Calculated properties

TASK predicts that a near-interface V_O for SiO2 on polar 4H-SiC faces, model 3 (5.3 Å into the amorphous SiO2 from interface 1, the Si face (0001) of 4H-SiC against SiO2, site bonded to 2 Si) (remark: one site in one model; shallow levels aren't counted) has a favored charge state with the Fermi energy at the 4H-SiC VBM of 2 e and a thermodynamically stable charge state with the Fermi level at the 4H-SiC CBM of 0.00 e.